CaAuSb (P63mc), (10-10) surface, 16.1 Å film by hybrid DFT (HSE06) => CBM depth below vacuum 3.72 eV
CdZnSeTe (Cc), (010) face, 12.9 Å thick layer by DFT (r2SCAN) => CBM depth below vacuum 3.87 eV
BaZnTiSe₄, (100)-cut slab, with a thickness of about 12 Å, orientation given in the ordered crystal's own axes by WC => CBM depth below vacuum 4.13 eV
AuRhO₂ (P6₃/mmc), (10-10) face, 8.0 Å thick layer by HISS+SOC (remark: doubtful) => CBM depth below vacuum 4.00 eV
LiCl (lithium chloride) (F-43m), (110) face, 15.4 Å thick layer by DFT (r2SCAN) => CBM depth below vacuum 1.26 eV
YAgS₂, (001)-cut slab, ca. 12 Å thick, in the ordered crystal's own setting, outermost S sites occupied by O by DFT (r2SCAN) => CBM depth below vacuum 2.26 eV
Cr₂InCl₆ (P-31m), (11-20) face, 6.2 Å thick layer by DFT (PBEsol) => CBM depth below vacuum 5.09 eV
BaMnAs2O8 (C2/m), (110) surface, 8.9 Å film by r2SCAN+rVV10 (remark: not the ground state) => CBM depth below vacuum 4.77 eV
HgInPSe (R3m), (11-20) face, 8.4 Å thick layer by r2SCAN+SOC => CBM depth below vacuum 4.31 eV
AgCd2GaSe4 (Cm), (010) surface, 6.3 Å film by r2SCAN+D4 => CBM depth below vacuum 3.99 eV
Ca₂LuSbO₆ (R-3), (11-20) face, 5.7 Å thick layer by DFT (r2SCAN) => CBM depth below vacuum 2.93 eV
NaCdAs (Pnma), (010) surface, 8.9 Å film by hybrid DFT (HSE06) => CBM depth below vacuum 3.47 eV
Sb₂SeTe₂ (P-1), ultrathin sheet, layer count 2 by PBEsol+D3(BJ) => CBM depth below vacuum 4.58 eV
BaBi2O6 (P-31m), (11-20) surface, 8.4 Å film by r2SCAN+D4 => CBM depth below vacuum 5.74 eV
Pb₂CdTe₃ (P-3m1), (11-20) face, 11.1 Å thick layer by hybrid DFT (HSE06) => CBM depth below vacuum 3.85 eV
TaWReS₆ (Cm), ultrathin sheet, layer count 3 by rVV10 (remark: doubtful) => CBM depth below vacuum 4.64 eV
PbZrF₆ (lead hexafluorozirconate) (Cmme), (110) face, 15.6 Å thick layer by sX-LDA => CBM depth below vacuum 3.32 eV
SrH2PbO2Br2 (Cm), (010) surface, 10.1 Å film by DFT (LDA) => CBM depth below vacuum 2.71 eV
K₂LiInAs₂ (Cmce), (010) face, 7.8 Å thick layer by hybrid DFT (HSE06) => CBM depth below vacuum 1.18 eV
SbTeCl (P3m1), ultrathin sheet, layer count 2 by HSE06+D3(BJ) (remark: doubtful) => CBM depth below vacuum 6.24 eV
Ca₂LaSbO₆ (P2₁/c), (001) face, 12.3 Å thick layer by PBEsol+D3 (remark: doubtful: the cells may differ in a second way, such as a distortion that only some of them made, so their differences needn't come from the stated change) => CBM depth below vacuum 1.10 eV
Ga5AlP4As2 (Cm), (010) surface, 11.7 Å film by hybrid DFT (HSE06) => CBM depth below vacuum 4.01 eV
Pb₂Bi₂S₅ (P-3m1), ultrathin sheet, layer count 2 by LAK => CBM depth below vacuum 4.94 eV
Rb₂Se₅ (C2/m), (010) face, 8.5 Å thick layer by HSE12 => CBM depth below vacuum 2.64 eV